DFT results

1. clean AlN(10-10) surface, C atom (in C2H6N; bonded to 3 H and N; C-N 1.45 Å; one of 2 alike) of reacted Sn(NMe2)4 (split into C4H12N2Sn (on Al and N), C2H6N (on Al and N) and C2H6N (on Al)), at a coverage of 0.59/nm²: HSE06 ΔSCF on r2SCAN+rVV10 geometries (remark: its lab check passed, but had no case like this; other products may be lower) BE(C 1s) relative to E_vac of the surface prior to adsorption (single-line experimental calibration) 290.59 eV
2. amorphous InGaZnO_x (In/Ga/Zn molar ratio 2/3/1), Ga atom (bonded to 5 O; 3.34 Å from the defect) at interstitial H (charge -1; as a hydroxyl; nearest metals Zn at 2.2 Å, In at 2.4 Å, In at 2.6 Å, In at 2.8 Å and Ga at 3.3 Å): DFT (r2SCAN) (remark: not checked against measurements; a learned potential made the glass; metals trap two of the electrons, and in HSE06 such forms are almost never as stable as charge +1; without the cell's charged background, about 0.2 eV higher per unit of positive charge; with the core hole its sign may differ) initial-state gallium 1s core-electron binding energy minus its mean value in the film without defects 0.02 eV, initial-state ΔBE(Ga 1s) vs. the same atom without the defect -0.09 eV
3. Pca2_1 HfO2 (001) slab in vacuum (6 cation layers), [001] polar axis, 1×2 in-plane cell, 3 F⁻ per 52 Å² cell added to the positive side, each paired with one F replacing O on the negative side: r2SCAN+rVV10 (remark: not checked against measurements; it may have no barrier to the lower form; only metastable) vacuum level (VL) offset of the +P face with respect to the −P face -0.14 eV
4. a single Zn adatom on bare α-Al2O3(0001): HSE06+D3(BJ)//r2SCAN+rVV10 (remark: the same calculation in r2SCAN+rVV10 missed its lab check on metal adatoms) Ead, free-atom reference (negative for exothermic adsorption) -0.356 eV
5. clean (100)-oriented tungsten surface, one impact of a neutral 25 eV He atom, normal incidence, impact parameters 1.18 Å and 1.79 Å to two topmost W atoms, T = 0 K, at maximum force on the projectile: DFT (r2SCAN) (remark: not checked against measurements; one trajectory, not a mean) potential energy relative to the slab at rest and the projectile at infinity 20.16 eV
6. amorphous SiO2 surface carrying 4.1 × 10¹⁴ OH/cm², band of the bend of OH bonded to Si (mixed with the antisymmetric N-C stretch of CH3 bonded to N; rock of CH3 bonded to N; the higher in wavenumber of 2 such; 2 modes per cell) at the reacting site before the step O-H* + O-Hf(C5H5)(NMe2)2* → (O)2Hf(C5H5)(NMe2)* + HNMe2 (earlier: HfCp(NMe2)3 binds at O-H and loses NMe2 as HNMe2), cell area 1.5 nm²: r2SCAN+rVV10 (remark: one small patch, and a learned potential made the glass) relative contribution of the named vibration to the band 48 %
7. Ru(0001) slab with H adatoms in threefold fcc sites at full monolayer coverage, C atom (in C16H40N4Ta, which has no bond to the surface; bonded to N and 3 C) of reacted Ta(NtBu)(NEt2)3 (turned into C16H40N4Ta (with H from the slab, with no bond to the surface)), at a coverage of 0.63/nm²: r2SCAN on r2SCAN+rVV10 geometries (remark: other products may be lower) initial-state Bader charge of C (no core hole) 0.47 e
8. P/Rh(111) (single adatom): RPBE (remark: not checked against measurements) Ead, free-atom reference (negative for exothermic adsorption) -5.104 eV